Calculated properties

near-interfacial V_O in an amorphous La<sub>2</sub>O<sub>3</sub>/SiO<sub>2</sub> bilayer, both layers amorphous, 5.8 Å from interface 2 in a-La<sub>2</sub>O<sub>3</sub>, coordinated by 3 La
functional: HISS
remark: one site in one model; the glass itself may hold the carrier; the same calculation in HSE06 missed its lab check
+1/0 trap level above the valence band edge of amorphous La<sub>2</sub>O<sub>3</sub>: 4.81 eV